Simulation summary

Task: estimate the HSE06 on r²SCAN geometries result for GaAlAs2 (P-4m2) with Se on 6.25% of the As sites (1.4×10²¹ cm⁻³) (ordered alloy, periodic array of neutral dopants, at the undoped r2SCAN lattice, no spin-orbit coupling) (remark: this method missed its lab check).
Answer: optical effective mass along the c axis (undoped host, rigid bands, same electron concentration) 0.390 m₀ and Drude effective mass transverse to the c axis of the dopant-free host with the same number of electrons in rigid bands 0.341 m₀